DFT results

[DFT-r2SCAN] LaAlTe2 (Pm), -2.4% [001] uniaxial strain: atomic volume = 29 A^3/atom
[AM05] Hg4SSe2Te (R3m): atomic volume = 30 A^3/atom